Computed values

crystal  space group  theory  result
MgSiPSb  I2_12_12_1, no. 24  DFT (r2SCAN)  mean atomic volume 25.1 A^3/atom
YLaSe2  P4/mmm, no. 123  DFT (LDA)  calculated energy gap 0.00 eV